Simulation summary

C12H10Cl2N2O2 (space group P-1) by r2SCAN+rVV10 -> nearest neighbours (C–H) 1.08 Å, nearest neighbours (C–O) 1.23 Å, nearest neighbours (C–N) 1.33 Å, nearest neighbours (C–C) 1.39 Å, nearest neighbours (C–Cl) 1.73 Å
RuCoTe4 (space group P21/c) by DFT (r2SCAN) -> plasma frequency 1.90 eV, rms Fermi velocity 3.08 ×10⁵ m/s, resistivity times mean free path 45.2 ×10⁻¹⁶ Ω m², lowest plasma frequency 1.54 eV, highest plasma frequency 2.14 eV, resistivity times mean free path along best axis 37.1 ×10⁻¹⁶ Ω m²
ZnCoMn2N (space group P4/mmm) by DFT (r2SCAN) -> electrons per atom (filled shells, N 2p) 4.4, band centre from the Fermi level (filled shells, N 2p) -6.50 eV
BiPtBa (space group P-6m2) by r2SCAN+rVV10 -> volume 30.8 Å³ per atom